DFT results

[PBEsol] NaTmS2O8 (space group P21/m), (010) surface, 6.9 Å film: ionization potential = 6.9 eV
[PBEsol] ZrSe₂Cl₂, sheet: ionization potential = 5.9 eV
[PBEsol] tetragonal ZnIn₂SnSb₄ (100) surface (space group #121), 16.0 Å thick layer: ionization potential = 4.9 eV
[HISS] Hf3PtS8, neutral S vacancy (site 2 of 4) in a sheet, 36-atom cell: ionization potential = 6.7 eV
[vdW-DF] K₂MgGeSe₄, (100) film, film thickness ~12 Å, plane indexed on the ordered lattice, S replacing the outermost Se atoms: ionization potential = 5.5 eV
[r2SCAN] trigonal Cs₂CaCdI₆ (101̄0) surface (space group #164), 21.4 Å thick layer: ionization potential = 5.7 eV
[rVV10] monoclinic TlCl₂Br (space group #8), sheet, thickness of 2 layers (remark: doubtful): ionization potential = 7.2 eV
[r2SCAN+D3(BJ)] trigonal hafnium tungstate (space group #164), sheet, thickness of 2 layers: ionization potential = 9.4 eV